PBE gives HfWZrC<sub>3</sub> (P-3m1, No. 164) (at 15 GPa) a V/N of 11 Å³/atom.